Computed values

r²SCAN on HSE06 geometries predicts that Mg incorporated on the Al sublattice neighboring Sc incorporated on the Al sublattice (Mg_Al–Sc_Al) in w-AlN (charge 0, spin 1/2, about Cs symmetry, nucleus: N with 3 Al at 1.90 to 1.91 Å and 1 Mg at 2.21 Å, with the most spin) has a ¹⁴N nuclear quadrupole coupling constant of 4.11 MHz and a Voronoi spin population of the atom of 0.538 electrons.